Simulation summary

DFT-LDA predicts that BaZnCd$_6$ in P4/mmm, tetragonal (ε$_{biax}$ = +2% in the (110) plane, all other strains zero) has an electronic density of states near the Fermi level (within about 0.2 eV) of 0.452 states/eV per atom, an energy difference ΔE with respect to the unstrained lattice of 7.533 meV/atom and an average of the two in-plane principal stresses (tension taken as positive) of 2.400 GPa. HSE06 hybrid DFT predicts that In$_2$AgAu$_3$Sn$_3$ in P3m1, trigonal (remark: doubtful) has an electronic density of states near the Fermi level (within about 0.2 eV) of 0.259 states/eV per atom. BLYP predicts that Ti$_4$O$_5$ in I4/m, tetragonal has an electronic density of states near the Fermi level (within about 0.2 eV) of 0.454 states/eV per atom. DFT-LDA gives Ge$_2$W in I4/mmm, tetragonal an electronic density of states near the Fermi level (within about 0.2 eV) of 0.288 states/eV per atom and an average Fermi velocity of 4.578 10⁵ m/s. AM05 gives MgLa$_2$CoCu in P4/mmm, tetragonal (at the lattice parameters of MgLa$_2$CoAg) an electronic density of states near the Fermi level (within about 0.2 eV) of 0.673 states/eV per atom and a maximum local spin moment of 0.000 μB. mBEEF gives ZrPt$_3$Ge$_2$Si$_2$ in Pm, monoclinic (at the lattice parameters of ZrNi$_3$Ge$_2$Si$_2$) an electronic density of states near the Fermi level (within about 0.2 eV) of 0.390 states/eV per atom. DFT-LDA predicts that HfZrSi$_2$ in P4/mmm, tetragonal (+2% uniaxial deformation along [100]) has an electronic density of states near the Fermi level (within about 0.2 eV) of 0.255 states/eV per atom and an average Fermi velocity of 3.749 10⁵ m/s. r2SCAN meta-GGA gives La$_2$Mg$_5$Zn$_3$ in C2, monoclinic an electronic density of states near the Fermi level (within about 0.2 eV) of 0.711 states/eV per atom. DFT (PBEsol) predicts that Ta5Pd2 in I4/mmm has an electronic density of states near the Fermi level (within about 0.2 eV) of 0.821 states/eV per atom. rev-vdW-DF2 predicts that Ta$_2$MoSe$_4$Te$_2$ in P$\bar{6}$m2, hexagonal has an electronic density of states near the Fermi level (within about 0.2 eV) of 0.727 states/eV per atom. mTASK gives CaPdCuGa$_2$ in I$\bar{4}$m2, tetragonal (at 2.5 GPa) an electronic density of states near the Fermi level (within about 0.2 eV) of 0.386 states/eV per atom. DFT-LDA gives cubic cadmium metatitanate an electronic density of states near the Fermi level (within about 0.2 eV) of 0.135 states/eV per atom. AM05 gives V$_2$CoNiSi$_2$ in P$\bar{4}$m2, tetragonal (ε$_{biax}$ = +1% in the (001) plane, all other strains zero) an electronic density of states near the Fermi level (within about 0.2 eV) of 1.107 states/eV per atom and a maximum local spin moment of 0.001 μB. DFT (PBEsol) predicts that Co5Ga4Al in P4/mmm (+1.5% uniaxial strain along [110], other dimensions held) (remark: doubtful: the average over energy may be far from the value at the Fermi level itself, and can even change the other way) has an electronic density of states near the Fermi level (within about 0.2 eV) of 0.633 states/eV per atom. TM gives molybdenum triboride in R$\bar{3}$m, rhombohedral an electronic density of states near the Fermi level (within about 0.2 eV) of 0.115 states/eV per atom. DFT (PBEsol) predicts that V$_3$Mn$_4$Ga in R$\bar{3}$m, rhombohedral (at the lattice parameters of V$_3$Mn$_4$Si) has an electronic density of states near the Fermi level (within about 0.2 eV) of 0.598 states/eV per atom, a spin polarisation near the Fermi level of -55.58 % and a maximum local spin moment of 0.895 μB.